Calculated properties

Mo$_{19}$O$_{49}$ (P1) / r2SCAN+U / net magnetic moment μ 0.00 μB/atom
SrCuC (P1) / r²SCAN (remark: the magnetic order is undecided) / net magnetic moment μ 0.01 μB/atom
InTaN (Ima2) / r²SCAN / net magnetic moment μ 0.00 μB/atom
Cu2PdGeO5 (Pmma) / r²SCAN / net magnetic moment μ 0.00 μB/atom
VBeSi$_4$ (I4/mcm) / r²SCAN / net magnetic moment μ 0.00 μB/atom
Li$_5$CoO$_4$ (Aea2) / r2SCAN+U / net magnetic moment μ 0.00 μB/atom
BaCr$_2$RuO$_6$ (Pnma) / r2SCAN+U (remark: the magnetic order is undecided) / net magnetic moment μ 0.00 μB/atom
MnAlSiPS$_3$ (P3m1) / r2SCAN+rVV10 / net magnetic moment μ 0.00 μB/atom
CaMn$_3$Ge (I4/mmm) / r²SCAN (remark: the magnetic order is undecided) / net magnetic moment μ 0.00 μB/atom
Ru2SO6 (P1) / r2SCAN+rVV10 / net magnetic moment μ 0.03 μB/atom
Mg2Ti2Se5 (C2/m) / r2SCAN+rVV10 (remark: the magnetic order is undecided) / net magnetic moment μ 0.22 μB/atom
Ag3RuCl6 (R-3m) / r2SCAN+rVV10 / net magnetic moment μ 0.00 μB/atom